Calculated properties

Q: What does r²SCAN+rVV10 give for C$_{22}$H$_{24}$N$_2$O$_8$ [P$\bar{1}$]?
A: The band gap pressure coefficient is -104 meV/GPa, the calculated volume deformation potential of the band gap a$_V$ is 1.25 eV, the calculated direct-gap volume deformation potential a$_V$ is 1.26 eV and the bulk modulus B is 12.0 GPa.

Q: What does DFT-r2SCAN give for MgAlON [Pca2$_1$]?
A: The band gap pressure coefficient is 39.3 meV/GPa, the calculated volume deformation potential of the band gap a$_V$ is -6.34 eV, the calculated direct-gap volume deformation potential a$_V$ is -6.34 eV and the bulk modulus B is 161 GPa.

Task: estimate the r²SCAN+U result for BaMnMoO6 [P312].
Answer: band gap pressure coefficient 11.2 meV/GPa, calculated volume deformation potential of the band gap a$_V$ -1.05 eV, calculated direct-gap volume deformation potential a$_V$ -1.09 eV, volume dependence of the magnetic moment, ∂ln m/∂ln V 0.31 and bulk modulus B 93.9 GPa

Task: estimate the r²SCAN+rVV10 result for KLaTe$_2$ (potassium lanthanum telluride) [R$\bar{3}$m].
Answer: band gap pressure coefficient -71.6 meV/GPa, calculated volume deformation potential of the band gap a$_V$ 2.02 eV, calculated direct-gap volume deformation potential a$_V$ 1.86 eV and bulk modulus B 28.2 GPa

Q: What does r²SCAN+rVV10 give for K$_6$CaI$_8$ (potassium calcium iodide) [Fm$\bar{3}$m]?
A: The band gap pressure coefficient is 193 meV/GPa, the calculated volume deformation potential of the band gap a$_V$ is -2.32 eV, the calculated direct-gap volume deformation potential a$_V$ is -2.32 eV and the bulk modulus B is 12.1 GPa.

Task: estimate the r²SCAN+rVV10 result for AgNbO(SeO3)2 [Cmcm].
Answer: band gap pressure coefficient -32.5 meV/GPa, calculated volume deformation potential of the band gap a$_V$ 1.51 eV, calculated direct-gap volume deformation potential a$_V$ 1.51 eV and bulk modulus B 46.3 GPa

Q: What does DFT-r2SCAN give for In$_5$GaF$_8$ (indium gallium fluoride) [I$\bar{4}$]?
A: The band gap pressure coefficient is -162 meV/GPa, the calculated volume deformation potential of the band gap a$_V$ is 2.44 eV, the calculated direct-gap volume deformation potential a$_V$ is 1.67 eV and the bulk modulus B is 15.1 GPa.

Task: estimate the DFT-r2SCAN result for Mg2SnO4 [Pbam].
Answer: band gap pressure coefficient 53.0 meV/GPa, calculated volume deformation potential of the band gap a$_V$ -7.90 eV, calculated direct-gap volume deformation potential a$_V$ -7.90 eV and bulk modulus B 149 GPa

Q: What does r²SCAN+U give for NiFeGaO4 [P4122]?
A: The band gap pressure coefficient is -2.8 meV/GPa, the calculated volume deformation potential of the band gap a$_V$ is 0.57 eV, the calculated direct-gap volume deformation potential a$_V$ is 0.57 eV, the volume dependence of the magnetic moment, ∂ln m/∂ln V is 0.04 and the bulk modulus B is 206 GPa.

Q: What does r²SCAN+rVV10 give for Cs$_2$Hg$_3$S$_4$ (cesium mercury sulfide) [Ibam]?
A: The band gap pressure coefficient is 54.1 meV/GPa, the calculated volume deformation potential of the band gap a$_V$ is -1.51 eV, the calculated direct-gap volume deformation potential a$_V$ is -1.40 eV and the bulk modulus B is 27.9 GPa.

Task: estimate the r²SCAN+rVV10 result for RbBeP (rubidium beryllium phosphide) [Pnma].
Answer: band gap pressure coefficient -38.2 meV/GPa, calculated volume deformation potential of the band gap a$_V$ 1.10 eV, calculated direct-gap volume deformation potential a$_V$ -3.18 eV and bulk modulus B 28.7 GPa

Q: What does r²SCAN+rVV10 give for AgBiSeS [P63mc]?
A: The band gap pressure coefficient is 6.7 meV/GPa, the calculated volume deformation potential of the band gap a$_V$ is -0.42 eV, the calculated direct-gap volume deformation potential a$_V$ is -1.07 eV and the bulk modulus B is 62.6 GPa.